First-principles data

Formula  Symmetry  System  Method  Remark  Vacuum work function [eV]
intermetallic FeNi5Ga2 (100) surface  I4/mmm  7.3 Å thick  HSE  doubtful  4.40
intermetallic Fe7Ni3  -  (100) slab, film thickness ~13 Å, {110}-oriented with respect to the parent cubic axes, Mn in place of the outermost Fe  GGA-PBEsol  -  4.24
intermetallic SrSn5 (010) surface  Immm  13.9 Å thick  GGA-PBEsol  doubtful: the k-mesh, or the interpolation on it, may be too coarse  3.93
titanium vanadium molybdenum nitride (TiVMo2N4)  P-6m2  (11-20) surface plane, 4.2 Å thick  r2SCAN+SOC  -  3.78
intermetallic Co6Ni3Cu (010) surface  Amm2  12.3 Å thick  HSE  -  4.25
intermetallic CaHg2 (11-20) surface  P6/mmm  12.2 Å thick  BLYP  -  2.25
silver tin selenide (AgSn4Se5)  I4/m  (110) surface plane, 13.0 Å thick  r²SCAN  -  4.64
intermetallic Ti2ZnAl3  -  (100) slab, approximately 8 Å thick, indexed in the unit cell of the ordered structure  HSE  -  4.21
NpBr3  P63/m  (0001) surface, 6.5 Å film  GGA-PBEsol  doubtful: the run may have ended in a false, metastable or unconverged electronic or spin state  4.49
intermetallic In8Sn3 (110) surface  C2/m  8.7 Å thick  r²SCAN  -  4.02
intermetallic NiAu5  -  (100) slab, approximately 13 Å in thickness, {100}-oriented in the parent tetragonal frame, zinc in place of the outermost gold  MGGAC  -  4.16
ordered Hf2Ge0.5Si0.5 (100) surface  I422  6.5 Å thick  GGA-PBEsol  -  3.09